DFT results

* Bi₂Te₂Se [P2₁/m], (001) face, 11.9 Å film: LDA VBM depth below vacuum 4.47 eV
* 1T-PtSe2 [P-3m1], In substituting for Pt, 1 in 9: rev-vdW-DF2 substitution energy E_sub 0.40 eV